First-principles data

| compound | space group | functional | energy of mixing ΔE_mix (reference states: YSc₂N₃ and AlSc₂N₃, both in space group C2/m) [meV atom⁻¹] |
|---|---|---|---|
| YAlSc₄N₆ | Cm | DFT-LDA | 10.48 |